Calculated properties

Calculations on holes in SrB4O7 [Pmn21] with r2SCAN+SOC (remark: The holes are so heavy that they may hop rather than move in bands, which the calculation assumes) yield a peak τ-scaled power factor σS²/τ at 300 K of 15 ×10¹⁰ W/(m K² s), a peak τ-scaled power factor σS²/τ at 600 K of 21 ×10¹⁰ W/(m K² s) and a peak τ-scaled power factor σS²/τ at 900 K of 23 ×10¹⁰ W/(m K² s).
Calculations on Ir₂La [Fd3̄m, no. 227] with PBEsol+SOC yield a transition temperature T_c calculated with μ* set to 0.10 of 1.1 K and a transition temperature T_c calculated with μ* set to 0.16 of 0.28 K.